Compound & Space group & System & Functional & Remark & Result \\
\hline
amorphous 2:1:3 indium-gallium-zinc oxide & - & O atom (bonded to 2 In and 2 Ga at 1.85 to 2.50 Å), defect-free, quenched sample 6 & r²SCAN with semicore states & such values missed their lab check; a learned potential made the glass; the sign means little, as η is near 1 & ¹⁷O quadrupole coupling C_Q (eQV_zz/h) -3.52 MHz \\
reaction Ru(EtCp)(dmpd)* → Ru(dmpd)* + (EtCp)* on Ru(10-15) precovered with 5.9 O per nm² & - & 1.69 nm² cell, dmpd: 2,4-dimethylpentadienyl & optB88-vdW//rev-vdW-DF2 & the same calculation in rev-vdW-DF2 missed its lab check on clean surfaces' barriers; the barrier may be far too high, as the path may not begin at the reactant's lowest pose; the layer rearranges into a higher form than its reference, and a lower one may exist; the search may have missed a lower arrangement of the layer & TS energy vs. gas-phase reactant -1.01 eV \\
V_O defect in amorphous In-Mg-Zn oxide, In/Mg/Zn = 3/1/2 & - & mean over sites & HSE06 (relaxed in HSE06) & a learned potential made the glass; probably too shallow; leaves out levels buried in the valence band, so may be too shallow; some of its traps are shallow in r2SCAN, and may ionise in a larger cell & occupied defect Kohn–Sham eigenvalue relative to the CBM, charge 0 -1.12 eV \\
H/NiSi$_{2}$(111) (adatom, Si-terminated surface, preadsorbed I at 6.1 nm⁻²) & - & 1.15 nm² cell & optB88-vdW//rev-vdW-DF2 & the same calculation in rev-vdW-DF2 missed its lab check on clean surfaces & ΔE$_{f}$ (vs. H$_{2}$(g)) -0.23 eV; change in E$_{ads}$ with respect to the pristine surface (positive = less strongly bound) 0.07 eV \\
one hydrogen atom replacing a host atom 1.7 Å beneath the (100) face of ferromagnetic nickel & - & H sits at the side of the vacancy, whose formation is included & r²SCAN+rVV10 on rescaled rev-vdW-DF2 geometries & the same calculation in rev-vdW-DF2 missed its lab check on pure metals & E$_{subst}$(H_Ni) relative to ½ H$_{2}$(g) and ferromagnetic Ni(s) 0.67 eV; seg. energy (ref. like site at depth 5.2 Å, negative favors this site) -0.73 eV \\
diffusion of the O interstitial or interstitialcy along the Σ13 (31-40) twin boundary in WC-type TaN & - & - & DFT-PBEsol & not checked against measurements & migration energy along [0001] 2.21 eV; migration energy along [5$\bar{7}$20] 6.55 eV; excess migration barrier over bulk for the easiest direction -1.39 eV; migration barrier in the easiest direction minus the bulk's, plus the segregation energy -5.04 eV \\
SiH$_{3}$CH$_{3}$* on CH$_{3}$-precovered Ni-terminated δ-Ni$_{2}$Si(100) (cell axes ordered b < a < c, 7.6 CH$_{3}$ per nm²) & - & 1.05 nm² cell & r²SCAN+rVV10//rev-vdW-DF2 & the same calculation in rev-vdW-DF2 missed its lab check on clean surfaces & binding energy to the surface (negative if bound) -0.25 eV \\
α-Al$_{2}$O$_{3}$ & - & magnesium–carbon defect pair (Mg$_\text{Al}$–C$_\text{Al}$), charge +1, spin 1/2, about C1 symmetry, nucleus: O with 4 Al at 1.84 to 1.98 Å, 2.61 Å from the atom with the most spin & r²SCAN on HSE06 geometries & - & oxygen-17 quadrupole coupling constant (QCC) 2.08 MHz; Voronoi spin population of the atom 0.024 electrons \\
Ge & Fd$\bar{3}$m & periodically ordered alloy containing 1 Pb_Ge per 16 Ge lattice sites, neutral Ge15Pb cell of symmetry F-43m, in shear on (111) along [11-2], other stresses relaxed & DFT-r2SCAN & - & bond distance r_Ge–Pb (bond with the largest elongation, shear strain 0%) 2.617 Å; bond distance r_Ge–Pb (bond with the largest elongation, shear strain 1.4%) 2.618 Å; bond distance r_Ge–Pb (bond with the largest elongation, shear strain 3.5%) 2.619 Å; bond distance r_Ge–Pb (bond with the largest elongation, shear strain 7%) 2.625 Å; bond distance r_Ge–Pb (bond with the largest elongation, shear strain 10.5%) 2.634 Å; bond distance r_Ge–Pb (bond with the largest elongation, shear strain 14%) 2.646 Å \\
Nb2N & P-31m & C trapped at a vacancy of Nb, C next to 5 Nb and 2 N & PBEsol on rescaled r²SCAN geometries & not checked against measurements; the lowest interstitial has a host atom off its site, which may take a high barrier to reach; in the undisturbed crystal it would dissolve less, bind to vacancies more strongly and perhaps move faster; a site further from the vacancy may bind it more & E$_{b}$ of interstitial C to the vacancy (no ZPE, E$_{b}$ > 0 for attraction) -0.08 eV; trapping energy of interstitial carbon at the vacancy (positive if trapping is favourable, including r2SCAN zero-point energy) -0.07 eV \\
bare NiSi (010) substrate (Pnma axes, b < a, c) & - & surface Si atom (bonded to 4 Ni and Si, and to Ru of the adsorbate; 0.2 Å above the adsorbate-free surface's top heavy atom; one of 2 alike) beside intact adsorbed RuCp2, coverage 0.89 per nm² & RPBE ΔSCF on r²SCAN+rVV10 geometries & its lab check passed, but had no case like this; the thin slab distorts; the surface is metastable, as it has a lower form; partly dissociated, with a bond stretched by over 18% & Si 2p3/2 binding energy (referenced to the Fermi level, calibrated to one measured line) 99.22 eV; Si 2p3/2 relative binding energy (substrate line set to zero) -0.46 eV \\
amorphous In-Zn mixed oxide with a molar In-to-Zn ratio of 1:3 & - & Zn atom (bonded to 4 O; 2.77 Å from the defect) at interstitial H (charge +1; as a hydroxyl; nearest metals Zn at 2.3 Å, Zn at 2.5 Å, Zn at 2.5 Å, Zn at 2.5 Å and In at 2.6 Å) & DFT-r2SCAN & such values missed their lab check; a learned potential made the glass & electric quadrupole interaction constant C_Q(⁶⁷Zn) 5.2 MHz; EFG asymmetry parameter η 0.40 \\
Si–Si bond cleavage in SiH(OH)$_{2}$-SiH$_{3}$ (a cluster model of silicon) via acid hydrolysis with aqueous H$_{3}$O⁺ & - & 3 further explicit waters, etchant at 1 mol/L, direct path with no adduct & DLPNO-CCSD(T)/CBS//B3LYP-D4 plus ωB97M-V/SMD solvation & this method missed its lab check; the change with temperature is unreliable; probably too high, as the hydronium must stay beside the bond & log10 of the per-bond transition state theory rate in s⁻¹ at 80 °C in 1 M etchant -11.5; log10 of the per-bond transition state theory rate in s⁻¹ at 160 °C in 1 M etchant -8.9 \\
surface reaction CH$_{3}$C(O)$_{2}$CHC(CH$_{3}$)O_ads → CH$_{3}$C(O)$_{2}$CHC(CH$_{2}$)O_ads + H_ads on single-crystal Rh(100) & - & - & harmonic transition-state theory on rev-vdW-DF2 & this method missed its lab check on barriers & log10(k$_{1}$/s⁻¹), forward step, T = 200 °C 11.6; log10(k$_{1}$/s⁻¹), forward step, T = 300 °C 11.7; log10(k$_{1}$/s⁻¹), forward step, T = 400 °C 11.8; lg(k$_{rev}$/s⁻¹) at 300 °C, site-normalised, unit coverages 6.6 \\
gaseous YMe2 & - & name: dimethylyttrium & G0W0@ωB97X-D3(BJ)//ωB97X-D3(BJ) & not checked against measurements & negative of the energy of occupied level 7 relative to vacuum, counted from the highest, degenerate levels grouped 32.7 eV \\
clean anatase-TiO$_{2}$(101) slab & - & intact adsorbed TiCl4, coverage 0.86 per nm² & r²SCAN on r²SCAN+rVV10 geometries & - & adsorbate-induced vacuum level shift relative to the adsorbate-free surface 0.77 eV \\
the gas-phase oxidative addition Rh(Me-amd)(CO) + CH3CH2I → Rh(Me-amd)(C2H5)I(CO) & - & Me-amd: N,N'-dimethylacetamidinate & PW6B95-D3(BJ)//ωB97X-D3(BJ) & the same calculation in ωB97M-V missed its lab check on transition metals' reaction enthalpies & enthalpy change from reactants to products at 298 K -170.8 kJ mol⁻¹ \\
Si-Si oxidation step for Si in HCl/H$_{2}$O$_{2}$/H2O solution (cluster model: SiH$_{2}$(SiH$_{3}$)-SiH$_{3}$) & - & 3 further explicit waters, etchant at 1 mol/L, its parts already together, one-step oxidation & ωB97M-V/SMD//B3LYP-D4 & this method missed its lab check; the change with temperature is unreliable & log10 of the per-bond transition state theory rate in s⁻¹ at 80 °C with 1 M preformed etchant complex -8.3 \\
gaseous SiS & - & name: silicon monosulfide & G0W0@ωB97X-D3(BJ)//ωB97X-D3(BJ) & - & negative of the energy of occupied level 1 relative to vacuum, counted from the highest, degenerate levels grouped 10.6 eV; negative of the energy of occupied level 2 relative to vacuum, counted from the highest, degenerate levels grouped 14.8 eV \\
Si$_{3}$N$_{4}$/Si(001) stack & - & N atom (bonded to 3 Si at 1.66 to 1.83 Å; 3.4 Å from the defect's centre; 2.5 Å into the amorphous Si3N4 from the interface) at an N vacancy (charge +1; 3.2 Å into the amorphous Si3N4 from the interface) in a stack & DFT-HSE06 & one small model of the interface & ground-state IAO charge of N -1.08 e \\
aqueous cleavage of the Si-Si bond of SiF-Si at a corner of a ten-atom cage cut from silicon and capped with H, as on a (111) face (a cluster model of silicon) by acid hydrolysis with H3O⁺ & - & 3 further explicit waters, etchant at 1 mol/L, associative path & ωB97M-V/C-PCM//B3LYP-D4 & this method missed its lab check; the change with temperature is unreliable; rough, as its top isn't a saddle; a lower path may exist; probably too high, as the hydronium must stay beside the bond & log10 of the per-bond transition state theory rate in s⁻¹ at 80 °C in 1 M etchant -17.5; log10 of the per-bond transition state theory rate in s⁻¹ at 160 °C in 1 M etchant -13.8 \\
Ru migration along a Σ3 [1$\bar{1}$0](112) symmetric tilt boundary of bcc-Mo & - & - & DFT-r2SCAN & this method missed its lab check & relative stability of substitutional Ru (energy above the lowest-energy Ru state there) 0.00 eV; energy of the Ru–vacancy pair on the Mo lattice sites above the Ru ground-state configuration there 2.46 eV \\
GaN & - & ruthenium on the gallium site (Ru$_\text{Ga}$), charge -1, spin 2, about Cs symmetry, nucleus: Ga with 4 N at 1.91 to 1.96 Å, 3.22 Å from the atom with the most spin, mean of 4 alike & DFT-HSE06 & the ground state is unsure; the isotropic part lacks core polarization & Fermi contact term for ⁶⁹Ga 12.7 MHz; Ga-69 dipolar hyperfine constant A$_{dip}$ (A∥ = A$_{iso}$ + 2A_dip) 0.87 MHz \\
wurtzite AlN & P63mc & Hf on Al's site next to Zn on Al's site, charge -1, spin 1/2, about Cs symmetry, nucleus: Al with 4 N at 1.87 to 1.91 Å, 3.26 Å from the atom with the most spin & PBEsol on HSE06 geometries & the isotropic part lacks core polarization & a$_{iso}$(²⁷Al) 44.0 MHz; b(²⁷Al) = (A$_{∥}$ − A$_{iso}$)/2 1.54 MHz \\
β-Si$_{3}$N$_{4}$ & - & interstitial platinum atom (Pt$_\text{i}$), neutral, 1e20 defects/cm³ & PBEsol (partly with r²SCAN force constants) + T-matrix and Boltzmann transport & the same calculation in r2SCAN missed its lab check; may not be converged in the phonon mesh; the change in the bonds probably reaches beyond the atoms calculated; this method makes the pure crystal's conductivity far too high & lattice thermal conductivity perpendicular to the c axis at 300 K 56.2 W/(m K); lattice thermal conductivity along the c axis at 300 K 131 W/(m K) \\
C-type Y$_{2}$O$_{3}$ & - & oxygen–hafnium defect pair (O$_\text{i}$–Hf$_\text{Y}$), charge -1, on the Y site with 6 O at 2.25 to 2.33 Å & DFT-r2SCAN & - & Q_O (Bader, single atom at r = 3.4 Å from the defect centre) -1.46 e; avg. Bader charge (2 O sites, 3.5 Å from defect center) -1.44 e; avg. Bader charge (2 Y sites, 3.7 Å from defect center) 2.19 e; Q_O (Bader, single atom at r = 5.0 Å from the defect centre) -1.47 e; Q_O (Bader, single atom at r = 5.3 Å from the defect centre) -1.47 e; Q_Y (Bader, single atom at r = 5.4 Å from the defect centre) 2.20 e \\
silanol-terminated SiO$_{2}$(101) in the α-cristobalite structure, α$_{OH}$ = 4.9 OH/nm² (single silanols only) & - & reaction O-Mn(C5H5)* + HCOOH → O-Mn(O2CH)* + CpH (co-reactant's ligand exchange; following O-H* + MnCp2 → O-Mn(C5H5)* + CpH; the grafted Mn is bonded to one O and one OH of the surface), 1.63 nm² cell & r²SCAN+rVV10 & the reference surface isn't in its lowest form; the reference surface relaxed to a lower form; the surface rearranged as it relaxed & Mn-O bond length of the newly formed bond in the product 2.17 Å \\
gas-phase abstraction Sc(acac)3 + OH → Sc(CH3C(O)CHC(CH2)O)(acac)2 + H2O & - & acac: acetylacetonate & transition-state theory with Eckart tunneling on PW6B95-D3(BJ)//ωB97X-D3(BJ) & not checked against measurements; overstated, as the saddle lies below the reactants & log10 k$_{HPL}$ at 100 °C (k in cm³/molecule/s) -10.9; log10 k$_{HPL}$ at 200 °C (k in cm³/molecule/s) -11.4; log10 k$_{HPL}$ at 300 °C (k in cm³/molecule/s) -11.6; log10 k$_{HPL}$ at 400 °C (k in cm³/molecule/s) -11.8 \\
Hf$_{0.25}$Zr$_{0.75}$O$_{2}$:Y (Pca2₁, 6.25% cation-site substitution, 1.56% of O sites vacant for charge balance) & - & stress-free, one quasi-random Zr23Hf7Y2O63 cell & DFT-r2SCAN & not checked against measurements & B$_{VRH}$ 203 GPa; Hill average of the shear modulus, μ$_{H}$ 100 GPa \\
F–Si(100)(2×1) with one Si–F bond per dimer atom & - & surface Si atom (bonded to H and 3 Si; 1.5 Å below the adsorbate-free surface's top heavy atom) beside reacted SiH3(NiPr2) (split into C6H16FNSi (with F from the slab, with no bond to the surface) and H (on Si)), coverage 0.85 per nm² & r²SCAN ΔSCF on r²SCAN+rVV10 geometries & its lab check passed, but had no case like this; other products may be lower & Si 2p3/2 initial-state shift vs. the substrate line -0.19 eV \\
rupture of the Si–N linkage upon H$_{2}$F$_{3}$⁻ attack on Si(NH$_{2}$)(OH)$_{2}$–N(SiH$_{3}$)$_{2}$ (a molecular model of silicon nitride) in aqueous media & - & 3 further explicit waters, etchant at 1 mol/L, associative path & r²SCAN-D4/SMD//B3LYP-D4 & this method missed its lab check & G(INT3, adduct) − G(separated reactants) at 25 °C -41.4 kJ mol⁻¹; free energy of the product complex with respect to the isolated reactants at 25 °C -80.9 kJ mol⁻¹ \\
MoP & P$\bar{6}$m2 & V_Mo–O complex, O next to 2 Mo and 4 P, including the vacancy's formation, O taken from O2 gas, removed Mo referred to the pure element & DFT-r2SCAN & not checked against measurements & solution energy E$_{sol}$ excluding zero-point energy 1.64 eV; E$_{sol}$ (with ZPE) 1.67 eV \\